Computed values

Task: estimate the r2SCAN+rVV10 result for Cs2Te3 (Immm).
Answer: ΔE_f -0.92 eV atom⁻¹

Task: estimate the r²SCAN result for Pd2PtTl (I4/mmm).
Answer: r2SCAN logarithmically averaged phonon energy ħω_log 10.9 meV and twice the first moment of the Eliashberg function α²F(ω) 25 meV²

Task: estimate the r2SCAN+rVV10, from the optical spectrum result for NbW3Te6Se2 (Pmm2).
Answer: conduction-electron plasma energy 1.44 eV

Q: What does r²SCAN give for RbTaMoO6 (P41)?
A: The magnetization M is 0.00 μB per atom.

Task: estimate the r2SCAN+rVV10 result for CaCl2-type calcium dibromide (Pnnm).
Answer: magnetization M 0.00 μB per atom

Task: estimate the an independent-particle absorption spectrum (r2SCAN+D4, shifted to HSE06's gap) result for ordered Hf0.5Ti0.5S2 (P-3m1).
Answer: electronic contribution to the relative permittivity at the independent-particle level 9.88, Δn(ω→0) in the IPA 0.639, independent-particle refractive index in the long-wavelength limit 3.14 and computed absorption onset relative to the band gap 0.16 eV

Q: What does r2SCAN+rVV10 give for Rb2Na2BaP2 (P21/m)?
A: The volumetric mass density is 3.26 g/cc, the energy relative to the most stable decomposition products is 35 meV/atom and the cohesive energy (E_coh) is 2.49 eV atom⁻¹.

Task: estimate the r²SCAN result for MgHf2OsIr2 (P4/mmm).
Answer: volumetric mass density 16.07 g/cc, cohesive energy (E_coh) 6.97 eV atom⁻¹ and density of states at the Fermi level 0.161 per eV per atom

Q: What does HSE06 with spin-orbit coupling give for 2H-LiNbS2?
A: The minimum direct gap minus fundamental gap from HSE06 with spin-orbit coupling is 0.78 eV and the HSE06 energy gap without minus with spin-orbit interaction is 0.00 eV.

Task: estimate the r2SCAN+rVV10 result for NH4In2I3 (P3m1).
Answer: orientation-averaged dn/dp 86.21 10⁻³ per GPa, stress-optical constant C_max 137.3 per TPa, maximum acousto-optic figure of merit M_2 for longitudinal waves 647.86 10⁻¹⁵ s³/kg and largest Brillouin scattering figure of merit n⁷p²/ρv 2359.9 10⁻⁹ m² s/kg

Task: estimate the r²SCAN result for BaSbO3 (Pm-3m).
Answer: ΔE_f -2.16 eV atom⁻¹

Q: What does HSE06 with spin-orbit coupling give for BiInSe2S (R3m)?
A: The HSE06 valence-band-edge Rashba constant is 1.21 eV Å, the overall uniaxial spin fraction at the conduction band minimum in HSE06 is 50 %, the HSE06 lowest direct band gap minus fundamental band gap, both including spin–orbit coupling is 0.03 eV, the overall uniaxial spin fraction at the valence band maximum in HSE06 is 50 % and the ΔE_valley (VBM, HSE06) is 0.000 meV.